Computed values

polar orthorhombic ZrO2 (space group 29) with cation-site La at 6.25% and compensating O vacancies on 1.56% of the O sublattice, clamped to the polar phase's (111) plane at 0% biaxial strain, in its own lowest orientation, one quasi-random Zr30La2O63 cell by r2SCAN+rVV10 (remark: not checked against measurements) => shortest edge length of the pseudo-cubic unit cell 5.088 Å, b_pc (a_pc ≤ b_pc ≤ c_pc) 5.134 Å, longest pseudocubic lattice parameter 5.297 Å